Computed values

Ag4Mg3Sc (space group P4/mmm, No. 123)
functional: MACE-MPA-0 (machine-learned potential)
ΔEf: -0.3 eV atom⁻¹

barium azide (space group Fddd, No. 70)
functional: DFT (PBEsol)
ΔEf: -0.3 eV atom⁻¹
measured: BaN6 (P21/m): formation enthalpy = -22.3 kJ/mol (298.15 K)

C2Hf2NNb (space group I4mm, No. 107)
functional: hybrid DFT (HSE06)
remark: doubtful: it includes the strain energy of another functional's geometry
ΔEf: -1.2 eV atom⁻¹

Hf3Se4Te2 (space group P-3m1, No. 164)
functional: hybrid DFT (HSE06)
remark: doubtful: it includes the strain energy of another functional's geometry
ΔEf: -1.3 eV atom⁻¹

BrClI4 (space group P1, No. 1)
functional: PBEsol+D3(BJ)
remark: doubtful: it includes the strain energy of another functional's geometry
ΔEf: -0.5 eV atom⁻¹

Mg2CdZn3O6 (space group P3m1)
functional: DFT (PBEsol)
ΔEf: -1.8 eV atom⁻¹

MoPt2Co (space group P4/mmm)
functional: OFR2
ΔEf: -0.2 eV atom⁻¹

CdMgTe4Zn2 (space group Pm, No. 6)
functional: PBEsol+D3(BJ)
remark: doubtful: it includes the strain energy of another functional's geometry
ΔEf: -0.4 eV atom⁻¹

calcium diantimonide (space group P21/m, No. 11)
functional: hybrid DFT (HSE06)
ΔEf: -0.7 eV atom⁻¹

Co2Cu2NiTa (space group Imm2, No. 44)
functional: DFT (r2SCAN)
ΔEf: 0.1 eV atom⁻¹

As3SbSc6Se2 (space group C2, No. 5)
functional: hybrid DFT (HSE06)
ΔEf: -1.6 eV atom⁻¹

Cu4MgNb (space group F-43m, No. 216)
functional: DFT (LDA)
ΔEf: 0.1 eV atom⁻¹

Cu4OS3 (space group I-42m, No. 121)
functional: DFT (PBEsol)
ΔEf: -0.2 eV atom⁻¹

Pt2CuAl5 (space group Pm)
functional: DFT (LDA)
remark: doubtful: it includes the strain energy of another functional's geometry
ΔEf: -0.5 eV atom⁻¹

Si2Ta2V (space group P4/mbm, No. 127)
functional: hybrid DFT (HSE06)
ΔEf: -0.7 eV atom⁻¹

Li2BaHfO4 (space group I-42m)
functional: MACE-MPA-0 (machine-learned potential)
ΔEf: -2.8 eV atom⁻¹

Se6Sn2Zr (space group C2/m, No. 12)
functional: HSE06+D3(BJ)
ΔEf: -0.8 eV atom⁻¹

K3RbS4Tl4 (space group P3m1, No. 156)
functional: DFT (LDA)
ΔEf: -0.8 eV atom⁻¹

Al3As2Sb (space group P63mc, No. 186)
functional: DFT (r2SCAN)
ΔEf: -0.5 eV atom⁻¹

Cu2Ga2O3S (space group Cm, No. 8)
functional: optB86b-vdW
remark: doubtful: it includes the strain energy of another functional's geometry
ΔEf: -1.1 eV atom⁻¹

Hf2RhTi3 (space group R-3m, No. 166)
functional: LAK
remark: doubtful: it includes the strain energy of another functional's geometry
ΔEf: -0.3 eV atom⁻¹

potassium tetrathiophosphate (space group I-43m, No. 217)
functional: DFT (PBEsol)
ΔEf: -1.0 eV atom⁻¹

AlGa2In (space group R-3m, No. 166)
functional: hybrid DFT (HSE06)
ΔEf: 0.1 eV atom⁻¹

Ca2Os2SiGeC (space group Cm)
functional: hybrid DFT (HSE06)
ΔEf: -0.5 eV atom⁻¹